Computed values

formula & space group & case & measured & method & remark & result \\
\hline
stannite Cu2CdSiTe4 & I-42m & +1.6% uniaxial strain along [110] & - & PBEsol & doubtful & average transverse strain -0.471 % \\
orthorhombic PtPd & Imma & - & - & PBE & - & computed bandgap energy 0.0 eV \\
rhombohedral Cd2SeTe & R3m & - & - & PBE+D4 & - & computed minimum vertical band gap 0.232 eV \\
cubic CsKMoF6 & F-43m & - & - & r2SCAN & - & magnetic moment per atom 0.2 μB per atom \\
cubic cesium lead bromide & - & - & - & WC & doubtful: it includes the strain energy of another functional's geometry & E_f -1.4 eV per atom \\
Ga7P3Sb4 & R3m & -1% uniaxial strain along [0001] & - & PBEsol & - & average volume per atom 25 Å³/atom \\
hexagonal cesium magnesium chloride & - & -0.75% uniaxial deformation along [0001] & - & PBE & without LO-TO splitting & highest-frequency Γ mode without LO–TO splitting 366 cm⁻¹ \\
orthorhombic bismuth antimonate & Cmmm & under biaxial strain of +1.6% in the (001) plane & - & PBEsol & - & maximum distance from Bi to its first-shell neighbors 2.432 angstrom; strain perpendicular to the (001) plane -1.104 % \\
L12 FePt3 & - & - & density = 18.42 g/cm³ (isoferroplatinum, calculated from X-ray cell), a = 3.866 Å (isoferroplatinum) & PBEsol & not the ground state & density 18.57 g/cm³; mean distance to the closest neighbouring atom 2.727 angstrom; unit cell dimension a 3.856 angstrom; average distance from the Fe site to its 12 nearest neighbors 2.727 angstrom \\
CeTe3 & - & sheet & - & r2SCAN+rVV10 & doubtful & DOS near E_F (about ±0.2 eV) 0.438 states/eV per atom; spin polarization near E_F 56.33 % \\
LiNb2AgO6 & R32 & +2% uniaxial strain along [0001], other dimensions held & - & PBEsol & - & E(ε) − E(0) 3.165 meV/atom; uniaxial stress (tension positive) 5.070 GPa \\
rhombohedral Sb2Se2Te & R-3m & under biaxial strain of -1% in the (0001) plane & - & PBE+D3(BJ) & - & E(ε) − E(0) 1.503 meV/atom; mean in-plane stress (negative in compression) -0.855 GPa \\
rhombohedral Mg2HfSiO6 & R3 & - & - & GW (G₀W₀@PBE) & - & computed minimum vertical band gap 6.945 eV \\
TlLaTa2O7 & P4/mmm & - & - & PBEsol & - & average volume per atom 15 Å³/atom \\
cubic SmLaCrGa6 & F-43m & - & - & PET-OMat-S (machine-learned potential) & - & lowest optical phonon frequency at Γ (imaginary shown as negative) 68.71 cm⁻¹ \\
orthorhombic TaNb4N5 & Amm2 & - & - & r2SCAN & - & unit cell dimension a 2.879 angstrom; cell length b 2.951 angstrom; unit cell dimension c 25.55 angstrom; density 9.525 g/cm³; mean distance to the closest neighbouring atom 2.225 angstrom; shortest N–X distance (X in the first shell) 2.210 angstrom \\
SrPbZr2O6 & I-42m & - & - & HSE06@PBE & - & computed bandgap energy 4.6 eV \\
orthorhombic Ge2N2O & Cmc21 & -1% uniaxial deformation along [001] & - & vdW-DF-C09 & - & electron effective mass m* 0.32 m_0 \\
GeO2 & C2221 & -1% biaxial strain in the (001) plane & - & PBEsol & - & E(ε) − E(0) 0.946 meV/atom; mean in-plane stress (negative in compression) -0.631 GPa \\
monoclinic Hf3PtSi4 & Pm & - & - & PET-OMat-S (machine-learned potential) & without LO-TO splitting & highest-frequency Γ mode without LO–TO splitting 388 cm⁻¹ \\
rhombohedral GdAs2AlO6 & R3 & pressure: 7.5 GPa & - & PBEsol & - & maximum site-projected spin moment 6.768 μB \\
HfTi4CN4 & Imm2 & - & - & PBEsol & - & average volume per atom 10 Å³/atom \\
MgCdTe2 & R3m & - & - & PBE & - & E_f -0.7 eV per atom \\
niobium dioxide & - & ultrathin sheet & - & PET-OMAD-S (machine-learned potential) & without LO-TO splitting & highest-frequency Γ mode without LO–TO splitting 658 cm⁻¹ \\